DFT results

Compound, Space group, Case, measured, Method, Result
trigonal Mn-Fe compound Mn5Fe, "P-3m1, no. 164", -, -, r²SCAN, density 6.72 g/cm³; energy above competing phases 80 meV/atom; cohesive energy 3.39 eV/atom; states at Fermi level 0.40 per eV per atom
orthorhombic scandium bismuth telluride Sc4Bi3Te, "Cmmm, no. 65", -, -, r²SCAN, density 7.26 g/cm³; energy above competing phases 17 meV/atom; cohesive energy 4.12 eV/atom; states at Fermi level 0.32 per eV per atom
CdSiN2, Pna21, -, -, r2SCAN+rVV10, density 5.94 g/cm³; energy above competing phases -3 meV/atom; cohesive energy 4.73 eV/atom
tetragonal Ba-Au-Bi compound BaAu2Bi4, "P42/mnm, no. 136", -, -, r2SCAN+rVV10, density 11.03 g/cm³; energy above competing phases 68 meV/atom; cohesive energy 3.20 eV/atom; states at Fermi level 0.47 per eV per atom
orthorhombic Ir-Zn compound Ir3Zn, "Imm2, no. 44", -, -, r²SCAN, density 18.99 g/cm³; energy above competing phases -1 meV/atom; cohesive energy 5.81 eV/atom; states at Fermi level 0.47 per eV per atom
monoclinic indium zirconium vanadium oxide In7ZrV8O32, "C2/m, no. 12", -, -, GGA-PBEsol, density 4.60 g/cm³; energy above competing phases 27 meV/atom; states at Fermi level 0.31 per eV per atom
orthorhombic Zr3O3N2, "Cmcm, no. 63", -, -, r²SCAN, density 5.06 g/cm³; energy above competing phases 7 meV/atom; cohesive energy 7.30 eV/atom
orthorhombic MgB2C2, "Pmmn, no. 59", -, -, r²SCAN, density 2.35 g/cm³; energy above competing phases 42 meV/atom; cohesive energy 6.04 eV/atom
triclinic Ca12ZrTi11(BO3)24, "P-1, no. 2", -, -, r²SCAN, density 3.31 g/cm³; energy above competing phases 6 meV/atom; cohesive energy 6.66 eV/atom
Ti5Te8, C2/m, no spin, -, r²SCAN, density 6.17 g/cm³; cohesive energy 4.04 eV/atom; states at Fermi level 0.705 per eV per atom
tetragonal magnesium silver fluoride Mg2Ag30F, "P4/mmm, no. 123", spin-unpolarized, -, r²SCAN, density 9.62 g/cm³; cohesive energy 2.85 eV/atom; states at Fermi level 0.226 per eV per atom
rhombohedral Zr2CO, "R-3m, no. 166", -, -, r²SCAN, density 6.90 g/cm³; energy above competing phases 27 meV/atom; cohesive energy 7.43 eV/atom; states at Fermi level 0.26 per eV per atom
orthorhombic Ti-Ta-In compound Ti3TaIn2, "Cmmm, no. 65", -, -, r2SCAN+rVV10, density 8.42 g/cm³; energy above competing phases 25 meV/atom; cohesive energy 4.92 eV/atom; states at Fermi level 0.78 per eV per atom
monoclinic lutetium molybdenum oxide Lu2Mo4O15, "P21/c, no. 14", -, -, r2SCAN+U, density 5.00 g/cm³; energy above competing phases -1 meV/atom
trigonal molybdenum aluminum germanide Mo2AlGe3, "P3212, no. 153", -, -, r²SCAN, density 8.09 g/cm³; energy above competing phases 13 meV/atom; cohesive energy 4.61 eV/atom; states at Fermi level 0.32 per eV per atom
monoclinic nickel boride Ni5B2, "C2/c, no. 15", -, -, GGA-PBEsol, density 8.31 g/cm³; energy above competing phases 4 meV/atom; states at Fermi level 0.48 per eV per atom
Ba2Sn(AsO4)2, R-3m, -, -, r²SCAN, density 5.61 g/cm³; energy above competing phases 139 meV/atom; cohesive energy 4.84 eV/atom
Ba4Pt, P2/m, -, -, r2SCAN+rVV10, density 4.72 g/cm³; energy above competing phases -7 meV/atom; cohesive energy 3.44 eV/atom; states at Fermi level 0.50 per eV per atom
BaMnGaF7, C2/c, -, -, r²SCAN, density 4.93 g/cm³; energy above competing phases -3 meV/atom; cohesive energy 4.77 eV/atom
orthorhombic lithium lead indium oxide LiPbInO4, "Imma, no. 74", -, -, r2SCAN+rVV10, density 6.96 g/cm³; energy above competing phases 22 meV/atom; cohesive energy 4.26 eV/atom
Ca3Au2Bi2, Immm, -, -, r2SCAN+rVV10, density 7.87 g/cm³; energy above competing phases 97 meV/atom; cohesive energy 3.56 eV/atom; states at Fermi level 0.39 per eV per atom
monoclinic La-Au-Ga-Bi compound La11Au12GaBi16, "P2, no. 3", -, -, HSEsol, density 11.35 g/cm³; energy above competing phases 42 meV/atom
orthorhombic Ca-Pd-Au compound CaPd4Au3, "Pmma, no. 51", -, -, r²SCAN, density 12.87 g/cm³; energy above competing phases 29 meV/atom; cohesive energy 3.95 eV/atom; states at Fermi level 0.25 per eV per atom
tetragonal Sc-Mg-Al compound Sc2MgAl5, "P4/mmm, no. 123", -, -, r²SCAN, density 2.90 g/cm³; energy above competing phases 22 meV/atom; cohesive energy 3.88 eV/atom; states at Fermi level 0.34 per eV per atom
monoclinic In-Sn compound In3Sn, "C2/m, no. 12", -, -, r²SCAN, density 7.23 g/cm³; cohesive energy 2.55 eV/atom; states at Fermi level 0.45 per eV per atom
rhombohedral tantalum niobium carbide Ta2NbC2, "R-3m, no. 166", -, -, GGA-PBEsol, density 12.64 g/cm³; energy above competing phases 14 meV/atom; states at Fermi level 0.29 per eV per atom
Ir4ZnGa3, P4/mmm, -, -, r²SCAN, density 15.81 g/cm³; energy above competing phases -9 meV/atom; cohesive energy 5.26 eV/atom; states at Fermi level 0.14 per eV per atom
tetragonal ordered Hf0.5Ti1.5As, "I4mm, no. 107", -, -, r²SCAN, density 7.83 g/cm³; energy above competing phases 15 meV/atom; states at Fermi level 0.50 per eV per atom
alluaudite NaMnFe2(PO4)3, -, -, "density 3.62 g/cm³ (alluaudite, calculated from X-ray cell)", r2SCAN+U, density 3.58 g/cm³; energy above competing phases -9 meV/atom
monoclinic thallium lead hafnium selenide Tl2PbHfSe4, "C2/c, no. 15", -, -, r2SCAN+rVV10, density 8.24 g/cm³; energy above competing phases -11 meV/atom; cohesive energy 4.11 eV/atom
orthorhombic thallium tin oxide Tl2SnO3, "Pnma, no. 62", -, -, r²SCAN, density 9.10 g/cm³; energy above competing phases -27 meV/atom; cohesive energy 3.95 eV/atom
monoclinic ordered Ba0.5Ca0.5O2, "C2/m, no. 12", -, -, r2SCAN+rVV10, density 4.54 g/cm³; energy above competing phases 88 meV/atom; cohesive energy 4.75 eV/atom